First-principles data

Al₂Au₄CuMg (101̄0) surface (R3̄m), 6.4 Å film / r2SCAN+D3(BJ)-ATM (remark: doubtful: the cells may differ in a second way, such as a distortion that only some of them made, so their differences needn't come from the stated change) / γ_surf 1.21 J m⁻²
CaAg2SiSe4 (I222), (100) surface, 10.6 Å film / rev-vdW-DF2 (remark: doubtful: it includes the strain energy of another functional's geometry) / γ_surf 0.38 J m⁻²
D019 Fe₃Ga (101̄0) surface, 4.4 Å film / r2SCAN (remark: doubtful: it includes the strain energy of another functional's geometry) / γ_surf 1.71 J m⁻²
HgMg₂Se₅Zn₂ (112̄0) surface (R3m), 4.1 Å film / HSE03 (remark: doubtful: it includes the strain energy of another functional's geometry) / γ_surf 0.26 J m⁻²